formula, system, method, remark, result
Sn_Ga point defect close to the interface of amorphous Al2O3 on amorphous InGa3Zn2O8, "6.3 Å into the amorphous InGa3Zn2O8 from interface 1, at a site bonded to 4 O, Fermi level at the VBM of amorphous InGa3Zn2O8, against grey Sn and α-Ga", r²SCAN, one site in one model; not checked against measurements, defect formation energy in charge state +1 -0.36 eV
SiH3 on Si-terminated tetragonal MoSi2(112) with 6.5 preadsorbed I atoms per nm², simulation cell of 1.24 nm² in the surface plane, r²SCAN+rVV10//rev-vdW-DF2, the same calculation in rev-vdW-DF2 missed its lab check on clean surfaces; the surface itself rearranges; the layer has a lower arrangement that the search missed, "formation energy (reference species: SiH4(g), H2(g)) -0.01 eV; change in adsorption energy relative to the clean surface (positive = weaker binding) 0.85 eV"
interstitial C near the interface of amorphous Al2O3 on amorphous InGaZn4O7, "5.7 Å into the amorphous InGaZn4O7 from interface 2, bonded to 3 O at charge +4, bonded to 1 In + 2 O at charge +2, Fermi level at the VBM of amorphous InGaZn4O7, against graphite", r²SCAN, one site in one model; includes a wider rearrangement of the stack; not converged with the cell's size; its depth differs with its charge; not checked against measurements, defect formation energy in charge state +3 -0.44 eV
Rh(MeCp) adsorbed on Rh(211) precovered with 5.6 O per nm², simulation cell of 1.07 nm² in the surface plane, optB88-vdW//rev-vdW-DF2, the same calculation in rev-vdW-DF2 missed its lab check on clean surfaces; the search may have missed a lower arrangement of the layer, "ΔE_f (vs. Rh(s), CH4(g), H2(g)) 4.70 eV"
"NiCl(ads) on (Al,Ni)-terminated NiAl(110) with preadsorbed Al (12.8 nm⁻²)", simulation cell of 0.94 nm² in the surface plane, r²SCAN+rVV10//rev-vdW-DF2, the same calculation in rev-vdW-DF2 missed its lab check on clean surfaces, "ΔE_f (vs. Ni(s), HCl(g), H2(g)) -1.48 eV; change in adsorption energy relative to the clean surface (positive = weaker binding) -1.08 eV"
a Si vacancy near the interface of SiO2 on 4H-SiC(1-100), "1.1 Å into the 4H-SiC from interface 2, at a site bonded to 3 C + 1 O, Fermi level at the VBM of 4H-SiC, against Si", HISS, one site in one model; the defect moves or rebonds away from this site; not checked against measurements, defect formation energy in charge state +2 4.61 eV; defect formation energy in charge state +1 6.16 eV; defect formation energy in charge state 0 8.25 eV
In vacancy near the Al2O3/cation-terminated In0.5Ga0.5As(001) interface, "9.3 Å into the In0.5Ga0.5As from interface 2, the lower cation-terminated (001) face of In0.5Ga0.5As against Al2O3, at a site bonded to 4 As, Fermi level at the VBM of In0.5Ga0.5As, against tetragonal In", r²SCAN, one site in one model; the defect moves or rebonds away from this site; not converged with the cell's size; not checked against measurements, defect formation energy in charge state 0 3.62 eV
adsorbed SiH3SiH2 on Mo(321) with preadsorbed Si at 5.4 atoms/nm², simulation cell of 1.11 nm² in the surface plane, optB88-vdW//rev-vdW-DF2, the same calculation in rev-vdW-DF2 missed its lab check on clean surfaces; a bond is so stretched that an adsorbate may be little more than its pieces, "formation energy (reference species: SiH4(g), H2(g)) -2.64 eV"